DFT results

At the DFT-r2SCAN level, Y<sub>3</sub>GeN<sub>3</sub>O<sub>2</sub> (Fmm2) (-0.75% isotropic strain within the (001) plane) shows an electron effective mass of 0.76 electron masses.

According to DFT (LDA), tetragonal TiBaO<sub>3</sub> (+3% isotropic strain within the (100) plane) has an electron effective mass of 0.59 electron masses. Experimentally, TiBaO3 (P4mm) has an electron mass of 6.5 m_e (n-type).

At the DFT-PBE level, Hf<sub>3</sub>La<sub>2</sub>K<sub>2</sub>O<sub>10</sub> (I4/mmm) shows an electron effective mass of 1.56 electron masses.

According to mBJ, SnHfPb<sub>2</sub>O<sub>6</sub> (P4/mmm) (under 5 GPa) has an electron effective mass of 0.34 electron masses.

At the DFT (LDA) level, SnGe<sub>2</sub>S<sub>3</sub> (P3m1) (remark: doubtful: the gap is so narrow that the bands may be inverted) shows an electron effective mass of 0.09 electron masses.

According to GLLB-SC, ZrSrO<sub>2</sub>Br<sub>2</sub> (P4mm) has an electron effective mass of 1.11 electron masses.

At the DFT (LDA) level, BiNaO<sub>3</sub> (R3c) shows an electron effective mass of 0.51 electron masses.

According to DFT-PBEsol, ordered PbS<sub>0.5</sub>Se<sub>0.5</sub> (P-4m2) (remark: doubtful: the gap is so narrow that the bands may be inverted) has an electron effective mass of 0.43 electron masses.

According to DFT-PBEsol, LiGeTaO<sub>5</sub> (C2/c) (+1.2% [010] uniaxial strain) has an electron effective mass of 1.04 electron masses.

At the DFT-PBE level, GaAl<sub>2</sub>YN<sub>4</sub> (I4/mmm) shows an electron effective mass of 0.20 electron masses.

According to DFT (LDA), PbCd4S4Se (I-4m2) (+3% biaxial strain in the (100) plane, other dimensions held) has an electron effective mass of 0.18 electron masses.

According to DFT-PBE, ordered Ge<sub>0.2</sub>Si<sub>0.8</sub>C (P3m1) has an electron effective mass of 0.38 electron masses.

According to DFT-PBE, BaSnHf2O6 (P4/mmm) (remark: doubtful) has an electron effective mass of 0.84 electron masses.

According to DFT-r2SCAN, C (Ia-3) (-1.2% isotropic strain within the (110) plane) has an electron effective mass of 0.41 electron masses. Measurements on unstrained C (diamond, Fd-3m) find an electron mass of 0.386 m_e (single crystal, conductivity, time-resolved cyclotron resonance).

According to AM05, Li<sub>3</sub>N (P6/mmm) has an electron effective mass of 0.28 electron masses.

According to DFT-PBEsol, Sc<sub>2</sub>O<sub>2</sub>Se (I4/mmm) has an electron effective mass of 2.91 electron masses.